According to GGA-PBE, the (100) face of MoTi [Cmmm, no. 65] (6.4 Å film) has a ⟨d$_{NN}$⟩ of 2.586 Å, a vertical distance between the film's topmost and bottommost nuclei of 4.677 Å and a separation of the closest pair of atoms of 2.581 Å.

At the GGA-PBEsol level, a (110) film of ZnSe (about 12 Å thick, with S for the outermost Se) shows a ⟨d$_{NN}$⟩ of 2.355 Å, a thickness d from the bottommost to the topmost atom of 9.954 Å and a nearest-neighbor distance between a substituted site and the rest of the film of 2.285 Å.

At the GGA-PBE level, the (100) face of NbScB$_{2}$ [Pmn2$_{1}$, no. 31] (6.3 Å film) shows a ⟨d$_{NN}$⟩ of 2.046 Å, a vertical distance between the film's topmost and bottommost nuclei of 5.072 Å and a separation of the closest pair of atoms of 1.722 Å.

At the GGA-PBEsol level, the (100) face of PdPtSi$_{2}$ [Pmn2$_{1}$, no. 31] (5.3 Å film) shows a ⟨d$_{NN}$⟩ of 2.387 Å, a vertical distance between the film's topmost and bottommost nuclei of 3.379 Å and a separation of the closest pair of atoms of 2.368 Å.

At the GGA-PBEsol level, the (001) face of Al$_{4}$MoTi [C2/m, no. 12] (6.0 Å film) shows a ⟨d$_{NN}$⟩ of 2.664 Å, a vertical distance between the film's topmost and bottommost nuclei of 4.292 Å and a separation of the closest pair of atoms of 2.590 Å.

At the GGA-PBE level, the (001) surface of Ag2CuAl2 [C2/m] (4.6 Å film) shows a ⟨d$_{NN}$⟩ of 2.693 Å, a vertical distance between the film's topmost and bottommost nuclei of 3.273 Å and a separation of the closest pair of atoms of 2.688 Å.

At the GGA-PBE level, the (100) face of Li$_{3}$PSe$_{4}$ [I$\bar{4}$2m, no. 121] (6.0 Å film) shows a ⟨d$_{NN}$⟩ of 2.316 Å, a vertical distance between the film's topmost and bottommost nuclei of 5.237 Å and a separation of the closest pair of atoms of 2.188 Å.

At the r²SCAN level, the (11-20) surface of InAlAsP [P3m1] (8.2 Å film) shows a ⟨d$_{NN}$⟩ of 2.409 Å, a vertical distance between the film's topmost and bottommost nuclei of 6.624 Å and a separation of the closest pair of atoms of 2.302 Å.

At the GGA-PBEsol level, the (11$\bar{2}$0) face of TiSiC$_{2}$ [P6$_{3}$mc, no. 186] (8.1 Å film) shows a ⟨d$_{NN}$⟩ of 1.883 Å, a vertical distance between the film's topmost and bottommost nuclei of 6.699 Å and a separation of the closest pair of atoms of 1.800 Å.

According to PBE+D3(BJ), an ultrathin sheet of TiSeTe [P3m1, no. 156] (1 layer) has a ⟨d$_{NN}$⟩ of 2.612 Å, a thickness d from the bottommost to the topmost atom of 3.314 Å and an a-axis length of 3.584 Å.

According to GGA-PBEsol, the (110) face of rutile-type SiO$_{2}$ (8.9 Å film) has a ⟨d$_{NN}$⟩ of 1.743 Å, a vertical distance between the film's topmost and bottommost nuclei of 8.295 Å and a separation of the closest pair of atoms of 1.685 Å.

According to GGA-PBE, the (11$\bar{2}$0) face of Zn$_{2}$HgMg$_{2}$Te$_{5}$ [R3m, no. 160] (4.5 Å film) has a ⟨d$_{NN}$⟩ of 2.668 Å, a vertical distance between the film's topmost and bottommost nuclei of 3.029 Å and a separation of the closest pair of atoms of 2.595 Å.